Simulation summary

Crystal  Symmetry  Case  Functional  Remark  Result
clean (110) surface of tungsten  -  reaction SiH3(NiPr2) → SiH2(NiPr2)* + H* (SiH3(NiPr2) = (diisopropylamino)silane) at a full inhibitor layer of (dimethylamino)trimethylsilane (bound by SiMe3(NMe2) → SiC5H14N* + ½ H2; 2.0 per nm²), 1.48 nm² periodic slab, gas held at 10 Pa  transition-state theory on optB88-vdW//r²SCAN+rVV10  not checked against measurements; an unconfirmed saddle; the inhibitors move aside, over an unknown barrier; with estimated vibrations  log10 of the reaction probability per collision (250 °C) 0.0
reaction AlH2(acac)* → AlH(acac)* + H* on Al-terminated θ-CuAl2(001)  -  acac: acetylacetonate  harmonic transition-state theory on r²SCAN+rVV10//rev-vdW-DF2  the same calculation in rev-vdW-DF2 missed its lab check on barriers  log10 of the reaction probability per collision from the gas (300 °C) 0.0
InGaZnO4 in the amorphous phase  -  In atom (bonded to 6 O; 3.88 Å from the defect) at an O vacancy holding one H (charge +1; as H on metal; the missing O was bonded to 2 In and 1 Zn; nearest metals In at 2.0 Å, In at 2.2 Å, Zn at 2.6 Å, Ga at 3.4 Å and Ga at 3.6 Å)  LAK on r²SCAN geometries  such values missed their lab check, which had only other elements; a learned potential made the glass; includes a lasting rearrangement of the glass  quadrupole coupling C_Q of ¹¹⁵In -220 MHz
H-terminated Si(001)-(2×1) under −3.0% biaxial strain  -  reaction Si3H8(g) + H* → SiH3* + Si2H6(g) (exchange with a surface group; the molecule's Si atom gives one of its own H atoms to the leaving group, and takes the surface's) at a surface Si atom, 2.22 nm² surface cell  transition-state theory on HSE06-D3(BJ)//r²SCAN+rVV10  not checked against measurements; a higher saddle may lie on the way; a lower path may exist  log10 of the rate constant of crossing the barrier in s⁻¹ (from the adsorbed state, 800 °C) 3.9; log10 of the rate constant of crossing the barrier in s⁻¹ (from the adsorbed state, 1000 °C) 5.4
cleavage of the AsH2–CF3 bond in gas-phase AsH2(CF3)  -  -  ωB97M-V//ωB97X-D3(BJ)  not checked against measurements  bond dissociation energy at 0 K 2.76 eV
gas-phase reaction Si(NHiPr)(OMe)3 → Si(OMe)3 + NHiPr  -  -  a collision-limit estimate on r²SCAN-D4//PBE0-D3(BJ)  not checked against measurements  log10 of an upper bound on the high-pressure rate constant in s⁻¹ (200 °C) -26.4; log10 of an upper bound on the high-pressure rate constant in s⁻¹ (300 °C) -18.2; log10 of an upper bound on the high-pressure rate constant in s⁻¹ (400 °C) -12.5
loss of one O atom from adsorbed CO2 to the N/Ti-terminated TiN(100) surface, leaving CO* and O*  -  -  rev-vdW-DF2  not checked against measurements  reaction energy (each species adsorbed separately) 0.19 eV
HfO2/SiO2 on Si(110)  -  Si dangling bond (backed by three Si, a centre of the Pb family) near the interface, 0.8 Å into the Si from interface 1, the upper (110) face of Si against SiO2  HSE06  one site in one model; this method failed its lab check  transition level above valence band of Si (+1/0) 0.17 eV; transition level below conduction band of Si (+1/0) 0.95 eV; transition level above valence band of amorphous SiO2 (+1/0) 3.71 eV; transition level below conduction band of amorphous SiO2 (+1/0) 3.76 eV; transition level above valence band of amorphous HfO2 (+1/0) 3.03 eV; transition level below conduction band of amorphous HfO2 (+1/0) 2.52 eV
isolated Al⁰–Co⁰ atom pair  -  lowest-energy state found, separate α and β spatial orbitals  scalar-relativistic r²SCAN  spin-contaminated, so the true ground state's may differ  net number of unpaired spins (1 Å apart) 0.00; net number of unpaired spins (1.8 Å apart) 2
amorphous In-Ga-O with In:Ga = 1:1  -  In atom (bonded to 6 O at 2.03 to 2.47 Å), defect-free quenched configuration #3  HSE06 on r²SCAN geometries  such values missed their lab check, which had only other elements; a learned potential made the glass  quadrupole coupling C_Q of ¹¹⁵In 219 MHz
monoclinic ZrO2  P21/c  As on O's site, charge +2, spin 1/2, on the O site with 3 Zr at a mean 2.09 Å, about C1 symmetry, nucleus: Zr with 6 O at 2.03 to 2.34 Å and 1 As at 2.86 Å, 2.86 Å from the atom with the most spin  HSE06  this charge is never the stable one; the isotropic part lacks core polarization  axial ⁹¹Zr hyperfine coupling b (A∥ = a + 2b) -10.1 MHz
gas-phase dissociation Sn(OMe)2 → Sn(OMe) + OCH3  -  -  PBE0-D3(BJ)//ωB97X-D3(BJ)  not checked against measurements  bond dissociation energy at 0 K 3.33 eV